Simulation summary

compound, space group, case, measured, functional, remark, top zone-centre optical mode [cm⁻¹]
PbGa2Te4, Cccm, -, -, PET-OMat-S (machine-learned potential), without LO-TO splitting, 221
brookite TiO₂, "Pbca, no. 61", -, "TiO2 (rutile, P42/mnm): highest zone-centre phonon 826 cm⁻¹ (B2g, highest Raman-active mode)", HSE, without LO-TO splitting, 881
antiperovskite PbSr₃O, "Pm3̄m, no. 221", -2% biaxial strain in the (110) plane, -, AM05, without LO-TO splitting, 280
PbCl₄, "I4̄2m, no. 121", -, -, SevenNet-l3i5+D3(BJ) (machine-learned potential), without LO-TO splitting, 331
Al₅PtTi₂, "Cmmm, no. 65", -, -, PET-MAD-S 1.6 (machine-learned potential), without LO-TO splitting, 391
PtMn, Pm-3m, on the lattice of NiMn, -, HSE12, without LO-TO splitting, 291
HfTiMoAg, P4mm, -, -, GGA-PBEsol, without LO-TO splitting, 275
Al₂Pt₂Rh, "P3̄m1, no. 164", -, -, SevenNet-l3i5 (machine-learned potential), without LO-TO splitting, 325